First-principles data

With DFT-PBE, we obtain for orthorhombic NbPt₂Ta₃ in Pmc2₁, orthorhombic (remark: doubtful: it includes the strain energy of another functional's geometry) a heat of formation of -0.31 eV/atom.
Calculations on orthorhombic LiLaCdP₂ in Pmmm, orthorhombic (pressure: 2.5 GPa) with DFT-PBEsol (remark: doubtful) yield a mean density of states in a window of roughly ±0.2 eV centred on E_F of 0.212 states/eV per atom.
Calculations on a sheet of In2SeS with hybrid DFT (HSE06) (remark: doubtful) yield an E_vac − E_CBM of 3.42 eV.
With revPBE, we obtain for orthorhombic VGeO₄ in Cmmm, orthorhombic a calculated E_g of 0.00 eV.